First-principles data

1. Al9NbTaW in Fmm2, Zn substitutional on Al (ZnAl) (next to 8 Al, 2 Nb, 1 Ta and 1 W), 1 in every 27 substituted: HSE06 electronic DOS in a window of about ±0.4 eV centered on the Fermi energy 0.199 states/eV per atom
2. MoPt6Pd in P4/mmm, neutral Mo vacancy, 32-atom cell, from the pure elements: r2SCAN (remark: doubtful) E_f 1.50 eV
3. InV2 in I4/mmm, (110) facet, 8.9 Å thick layer: LDA work function Φ 4.75 eV
4. IrRh2Pt in R-3m, (11-20) surface, 4.1 Å film: HSE06 electronic DOS in a window of about ±0.2 eV centered on the Fermi energy 1.213 states/eV per atom
5. Au8LaPt4 in I4/mmm: r²SCAN+SOC electronic DOS in a window of about ±0.4 eV centered on the Fermi energy 0.414 states/eV per atom
6. AlFe2Si in Pm-3m, neutral antisite Fe on the Al sublattice (FeAl) (8-fold site), 32-atom simulation cell: PBEsol electronic DOS in a window of about ±0.4 eV centered on the Fermi energy 0.777 states/eV per atom, spin polarisation near the Fermi level -0.25 %, M_tot per cell 2.898 Bohr magnetons, largest local spin magnetic moment μ_spin 2.224 Bohr magnetons
7. CoPt2Rh in R-3m, (11-20) facet, 6.7 Å thick layer: PBEsol electronic DOS in a window of about ±0.2 eV centered on the Fermi energy 1.629 states/eV per atom, spin polarisation near the Fermi level -13.22 %, largest local spin magnetic moment μ_spin 2.032 Bohr magnetons
8. GeO8TiZr2 in P2, Al substitutional on Ge (AlGe), 1 in every 4 substituted: PBEsol M_tot per cell 0.999 Bohr magnetons, largest local spin magnetic moment μ_spin 0.078 Bohr magnetons
9. AgBaSbSe3 in P21/m: optB88-vdW (remark: doubtful: it includes the strain energy of another functional's geometry) ΔEf -0.91 eV/atom
10. GeSi2Ti2V in Cmmm, (010) facet, 8.6 Å thick layer: PET-OMat-S (machine-learned potential) E_surf 0.96 J/m2
11. Ag4CaLaMg2 in R-3m: LDA electronic DOS in a window of about ±0.4 eV centered on the Fermi energy 0.555 states/eV per atom
12. SeTeZn2 in I-42d: HSE06 calculated widest band gap in the vicinity of the Fermi level 2.133 eV, calculated HOMO-LUMO gap 2.133 eV [experimental value: ZnSe0.5Te0.5 (alloy, F-43m): band gap 2.3 eV]
13. ZrNb4CrC6 in P2/m, neutral C interstitial, 24-atom cell: r2SCAN (remark: not the ground state) electronic DOS in a window of about ±0.4 eV centered on the Fermi energy 0.352 states/eV per atom, spin polarisation near the Fermi level 8.94 %, M_tot per cell 3.837 Bohr magnetons, largest local spin magnetic moment μ_spin 1.843 Bohr magnetons
14. Co2AlSi2 in P-3m1, As substituting for Al, 1 in 6: r2SCAN a-axis length 3.896 angstrom, lattice constant c 4.592 angstrom, doped-site bond distance d_avg, averaged over the 6 nearest neighbours 2.315 angstrom, relative change in volume per atom 0.300 %
15. CoCu3Ni4 in P2/m, neutral antisite Ni on the Co sublattice (NiCo), 32-atom simulation cell: PBEsol mean radial shift ⟨Δr⟩ of the defect's first neighbours (negative if inward) 0.004 angstrom, maximum change in position of a host atom 0.031 angstrom
16. BeCuGaSe3 in Cm: PET-OMAD-S+D3(BJ) (machine-learned potential) (remark: without LO-TO splitting) maximum zone-center phonon frequency (no LO-TO splitting) 538 1/cm